* PbTlBa [P3m1, trigonal], wavelength: 800, thickness: 10: PBEsol, from the optical spectrum intraband plasma frequency 3.35 eV
* InPd2Ca2 [C2/c, monoclinic]: r2SCAN, from the optical spectrum intraband plasma frequency 3.02 eV
* Zr2Ag2Tl [I4/mmm]: r2SCAN, from the optical spectrum intraband plasma frequency 4.64 eV
* PdCaP [P-6m2, hexagonal]: r2SCAN, from the optical spectrum intraband plasma frequency 5.35 eV
* PtYP [P-6m2, hexagonal]: r2SCAN, from the optical spectrum intraband plasma frequency 4.23 eV
* ZnSc3C [Pm-3m, cubic]: r2SCAN, from the optical spectrum intraband plasma frequency 2.38 eV
* PbTlSr [P6_3/mmc, hexagonal]: r2SCAN, from the optical spectrum intraband plasma frequency 4.76 eV
* SnHf3C [Pm-3m, cubic], wavelength: 633, thickness: 10: PBEsol, from the optical spectrum intraband plasma frequency 3.54 eV
* 2H-NbS2 [P63/mmc]: r2SCAN, from the optical spectrum intraband plasma frequency 3.04 eV
* YCBr [C2/m, monoclinic]: r2SCAN+rVV10, from the optical spectrum intraband plasma frequency 3.77 eV
* InMgLi [I4mm, tetragonal], wavelength: 800, thickness: 10: PBEsol, from the optical spectrum intraband plasma frequency 6.35 eV
* MoFeP2 [P63/mmc]: r2SCAN, from the optical spectrum intraband plasma frequency 3.18 eV
* Hf4CN3 [R-3m]: r2SCAN, from the optical spectrum intraband plasma frequency 7.37 eV
* Zn4BaAs2 [Cmmm, orthorhombic]: r2SCAN+rVV10, from the optical spectrum intraband plasma frequency 3.99 eV
* LiSr2Ge3 [P6/mmm]: r2SCAN, from the optical spectrum intraband plasma frequency 2.44 eV
* PuB6 [Pm-3m, cubic]: r2SCAN, from the optical spectrum intraband plasma frequency 1.38 eV
* Zr2NBr2 [P-3m1, trigonal]: r2SCAN, from the optical spectrum intraband plasma frequency 3.91 eV
* NbZrS6 [Pm, monoclinic], wavelength: 633, thickness: 10: r2SCAN, from the optical spectrum intraband plasma frequency 1.94 eV
* Sn12As2P7 [P-3m1, trigonal]: r2SCAN, from the optical spectrum intraband plasma frequency 4.46 eV
* IrCaSb [Pnma, orthorhombic]: r2SCAN, from the optical spectrum intraband plasma frequency 3.75 eV
* PtBiBa2O6 [Fm-3m, cubic], wavelength: 633, thickness: 200: PBEsol, from the optical spectrum intraband plasma frequency 2.61 eV
* Na2RhSb [F-43m]: r2SCAN, from the optical spectrum intraband plasma frequency 5.17 eV
* In4Ni4Ca3 [I-43m, cubic], wavelength: 633, thickness: 10: r2SCAN, from the optical spectrum intraband plasma frequency 2.75 eV
* AlCu2 [I4/mmm, tetragonal]: r2SCAN, from the optical spectrum intraband plasma frequency 7.78 eV
* AlHfMg6B4 [P-6m2, hexagonal]: r2SCAN, from the optical spectrum intraband plasma frequency 5.31 eV
* PtSrGe [Pnma, orthorhombic]: r2SCAN, from the optical spectrum intraband plasma frequency 3.51 eV
* MnSr3N3 [P6_3/m, hexagonal], wavelength: 800, thickness: 10: r2SCAN, from the optical spectrum intraband plasma frequency 1.63 eV
* GaSb2O6 [P42/mnm]: r2SCAN, from the optical spectrum intraband plasma frequency 2.96 eV
* LiSn [P2/m]: r2SCAN, from the optical spectrum intraband plasma frequency 6.58 eV
* MgCu2-type Pt2Sr: r2SCAN, from the optical spectrum intraband plasma frequency 4.47 eV
* Sn2PdNa2 [I4_1/amd, tetragonal]: r2SCAN, from the optical spectrum intraband plasma frequency 4.67 eV
* CdAuSr [Pnma, orthorhombic]: r2SCAN, from the optical spectrum intraband plasma frequency 4.02 eV